Compound	System	Method	Shortest bond from adsorbate C to surface Mo [Å]	Shortest bond from adsorbate O to surface Mo [Å]	Longest C-H bond length within the adsorbate [Å]	C-O bond length within the adsorbate [Å]	O-H bond length within the adsorbate [Å]
CH₂OH* on PhEt-covered Mo(321) (1.2 PhEt nm⁻²)	1.67 nm² cell, PhEt: ethylbenzene	rev-vdW-DF2	2.35	2.22	1.11	1.48	1.00